RPBE at r2SCAN's lattice predicts that the Y-Si pair (Y_{Hf}–Si_{Hf}) in zircon-type hafnium silicate (charge -1, Cs symmetry) has a mean distance from Si to 4 O neighbours (for the defect's Si, 96-site cell, one k-point) of 1.800 Å.
ωB97X-D3(BJ) predicts that the transition state of the gas-phase protolysis NbI5 + (CH3)2NNH2 → Nb(CH3N(CH3)NH)I4 + HI (singlet path) has a magnitude of the imaginary frequency of 64 cm-1 and a total Hirshfeld charge on the first reactant's atoms of -0.38 e.
rev-vdW-DF2 predicts that Al(C2H5)3* on Al/Co-terminated CoAl(110) precovered with 4.4 CO/nm² (0.91 nm² cell) (remark: a bond is so stretched that an adsorbate may be little more than its pieces; a pose with a barely broken bond is lower; an adsorbed state may be short-lived; it may split as it lands) has a Al-C bond length within the adsorbate of 2.00 Å.
detailed balance with unit sticking on rev-vdW-DF2 gives CF3CHO/Rh(100) (remark: this method missed its lab check on binding energies) a log10 of the desorption rate constant in s⁻¹ (200 °C) of 2.3, a log10 of the desorption rate constant in s⁻¹ (300 °C) of 5.1 and a log10 of the desorption rate constant in s⁻¹ (400 °C) of 7.0.